Simulation summary

r2SCAN predicts that Pt on C's site in 4H-SiC [P63mc] (on the 2a site with 4 Si neighbours at a mean 1.89 Å) has a distance from the Pt atom to its nearest neighbour, Si (charge 0) of 2.24 Å and a displacement of the Pt atom from the lattice site (charge 0) of 0.45 Å.